With DFT-PBE, we obtain for a 2D form of ordered MoSe$_{0.5}$S$_{1.5}$ (uniaxially strained by -1.6% along a shortest lattice vector) a theoretical min. direct gap of 1.796 eV. Calculations on MgH$_2$ [Pnma, no. 62] with DFT-r2SCAN (remark: without LO-TO splitting) yield a highest Γ-point phonon frequency of 1296 1/cm.